Computed values

Calculations on rock-salt YAs with rev-vdW-DF2 yield a near-Fermi-level density of states (DOS, window half-width ≈ 0.2 eV) of 0.110 states/eV per atom, a G_Hill of 54.15 GPa, an E_VRH of 132.3 GPa, a stiffness matrix element C11 of 192.2 GPa, a stiffness matrix element C12 of 22.92 GPa and a stiffness matrix element C44 of 39.83 GPa.

With PBE+D2, we obtain for ZrCl (No. 166) an average vF of 2.332 10⁵ m/s.

With PBE, we obtain for MnSnSe3 (R3) (spins alternating (0001) planes) a magnetization M of 0.2 μ_B/atom.

With PBE, we obtain for C15 Ir2Sc (under biaxial strain of -0.8% in the (110) plane) a near-Fermi-level density of states (DOS, window half-width ≈ 0.2 eV) of 0.665 states/eV per atom, an E_strain of 2.883 meV atom⁻¹ and an average in-plane stress (tensile positive) of -3.349 GPa.